{"compound": "VNbS₄", "space_group": "P6̄m2, #187", "system": "-2.4% equibiaxial strain in (0001)", "method": "rVV10", "magnetization M [Bohr magnetons per atom]": 0.17}
{"compound": "TaNbAsP", "space_group": "Pmm2, #25", "system": "uniaxial strain ∥ [010]: -1.6%", "method": "DFT (PBEsol)", "volume [A^3/atom]": 16.2}
{"compound": "Co₂PtPd", "space_group": "Pmmm, #47", "system": "-1.5% equibiaxial strain in (001)", "method": "PET-OMat-S (machine-learned potential)", "mean in-plane stress σ∥ (positive = tensile) [GPa]": -4.756}
{"compound": "Hg2Zn4Se3Te3", "space_group": "P3m1", "system": "+4.5% shear strain between [11-20] and [0001]", "method": "DFT (PBEsol)", "⟨dNN⟩ [Å]": 2.535, "shortest Zn nearest-neighbour distance [Å]": 2.433, "longest Zn–neighbour distance in the first coordination sphere [Å]": 2.634}
{"compound": "Hf₂ZrTi₂N₅", "space_group": "I4/mmm, #139", "method": "vdW-DF", "average DOS within approximately ±0.2 eV of the Fermi level [states/eV per atom]": 0.382}
{"compound": "ZrAl", "space_group": "P4/mmm, #123", "method": "revTPSS", "volume [A^3/atom]": 18.9}
{"compound": "ZnSiN₂", "space_group": "P6̄m2, #187", "method": "PET-OMAD-S (machine-learned potential)", "arithmetic mean of the Voigt and Reuss shear moduli [GPa]": 74.28, "modulus of elasticity (Hill average) [GPa]": 199.4, "stiffness matrix element C11 [GPa]": 279.8, "stiffness matrix element C12 [GPa]": 206.1, "stiffness matrix element C13 [GPa]": 150.1, "stiffness matrix element C33 [GPa]": 323.5}
{"compound": "NaYF₄", "space_group": "R3̄m, #166", "system": "+1.5% strain along [0001], no Poisson relaxation", "method": "DFT (PBE)", "remark": "doubtful", "softest optical mode frequency at q = 0 (negative if unstable) [1/cm]": 88.51}
{"compound": "GeAs2STe3", "space_group": "Imm2", "method": "SevenNet-0 (machine-learned potential)", "remark": "doubtful: it relaxed to a cell whose proportions differ from the given one's by over 8%", "softest optical mode frequency at q = 0 (negative if unstable) [1/cm]": -105.2}
{"compound": "Ba₃ZrTi₂O₉", "space_group": "Cmmm, #65", "system": "+3% strain along [100], no Poisson relaxation", "method": "DFT (PBE)", "⟨dNN⟩ [Å]": 2.186, "shortest O nearest-neighbour distance [Å]": 1.995, "longest O–neighbour distance in the first coordination sphere [Å]": 2.152}
{"compound": "Sn2CSi", "space_group": "Pmm2", "method": "DFT (PBEsol)", "average DOS within approximately ±0.2 eV of the Fermi level [states/eV per atom]": 0.464, "mean magnitude of the group velocity on the Fermi surface [10⁵ m/s]": 6.042}
{"compound": "Zn₂SeTe", "space_group": "P4̄m2, #115", "system": "uniaxial strain ∥ [110]: +1%", "method": "DFT (PBE)", "softest optical mode frequency at q = 0 (negative if unstable) [1/cm]": 53.62}
{"compound": "MnCoNi₆", "space_group": "Pmm2, #25", "system": "uniaxial strain ∥ [001]: +3%", "method": "PET-OMat-S (machine-learned potential)", "volume [A^3/atom]": 11.2}
{"compound": "Cs₄ZrSnI₁₂", "space_group": "R3̄m, #166", "system": "+0.75% equibiaxial strain in (112̄0)", "method": "PET-MAD-S 1.6+D3(BJ) (machine-learned potential)", "volume [A^3/atom]": 43.4}
{"compound": "Zr₂Ti₂NbN₅", "space_group": "Immm, #71", "system": "+1.5% equibiaxial strain in (100)", "method": "LAK", "calculated electronic band gap [eV]": 0.00}
{"compound": "FePtNi₄", "space_group": "P3m1, #156", "method": "DFT (PBE)", "average DOS within approximately ±0.2 eV of the Fermi level [states/eV per atom]": 1.383, "spin polarization P close to the Fermi level [%]": -74.30, "largest local spin magnetic moment μ_spin [μB]": 2.581}
{"compound": "ScInSi₂O₇", "space_group": "C2, #5", "method": "SevenNet-0 (machine-learned potential)", "softest optical mode frequency at q = 0 (negative if unstable) [1/cm]": 119.5}
{"compound": "AlLaFe₂O₆", "space_group": "R3, #146", "method": "DFT (PBEsol)", "largest local spin magnetic moment μ_spin [μB]": 3.573}
{"compound": "B20 RuSi", "method": "PET-MAD-S 1.6 (machine-learned potential)", "volume [A^3/atom]": 13.1}
{"compound": "AgIn3O2", "space_group": "R-3m", "method": "DFT (PBEsol)", "volume [A^3/atom]": 21.1}
{"compound": "Ge₃Si₅C₅Sn₃", "space_group": "R3m, #160", "system": "+3% equibiaxial strain in (0001)", "method": "DFT (PBEsol)", "average DOS within approximately ±0.4 eV of the Fermi level [states/eV per atom]": 0.100}
{"compound": "NaAgO₂", "space_group": "C2/m, #12", "system": "shear strain of +1.5% between the [010] and [100] directions", "method": "PET-OMat-S (machine-learned potential)", "elastic strain energy [meV per atom]": 0.122, "shear component of the stress tensor [GPa]": 0.187}
{"compound": "Si₄C₃Ge", "space_group": "P6₃mc, #186", "method": "PW91", "volume [A^3/atom]": 12.8}
{"compound": "WC-type NbN", "method": "DFT (r2SCAN)", "average DOS within approximately ±0.2 eV of the Fermi level [states/eV per atom]": 0.085, "E − E_rocksalt [meV per atom]": -229.9}
{"compound": "cubic RbNiF₃", "method": "DFT (PBE)", "bulk modulus B0 [GPa]": 74}
{"compound": "ScB5P6", "space_group": "Amm2", "method": "optB88-vdW", "volume [A^3/atom]": 17.1}
{"compound": "WMoO₆", "space_group": "P4mm, #99", "system": "uniaxial strain ∥ [100]: -0.8%", "method": "HSEsol", "calculated electronic band gap [eV]": 1.14}
{"compound": "Ga₂In₃P₃As₂", "space_group": "Imm2, #44", "method": "HSE06@PBE", "calculated minimum direct energy gap [eV]": 0.765}
{"compound": "MnPtNi₆", "space_group": "P4/mmm, #123", "system": "uniaxial strain ∥ [110]: +1%", "method": "MACE-MPA-0 (machine-learned potential)", "elastic strain energy [meV per atom]": 0.900, "σ_uniaxial (tensile > 0) [GPa]": 2.395}
{"compound": "KZnSb", "space_group": "P6₃mc, #186", "method": "DFT (PBEsol)", "electron effective mass m* [m₀]": 0.04}
{"compound": "HfZr2TiO8", "space_group": "Cm", "system": "-3.6% uniaxial strain along [100], other dimensions held", "method": "DFT (r2SCAN)", "⟨dNN⟩ [Å]": 1.991, "shortest Ti nearest-neighbour distance [Å]": 1.921, "longest Ti–neighbour distance in the first coordination sphere [Å]": 2.012}
{"compound": "Pb₄HgSnTe₆", "space_group": "P3̄m1, #164", "method": "HSEsol", "calculated electronic band gap [eV]": 0.42}